Computed values

## V5Se8 [C2/m]
r2SCAN+rVV10 results
largest site-resolved magnetic moment: 1.86 Bohr magnetons
magnetic polarization J: 0.41 T
absolute spin polarisation at the Fermi level: 100 %
magnetic energy difference ΔE = E_other − EFM (lowest-energy other order): 12 meV per magnetic atom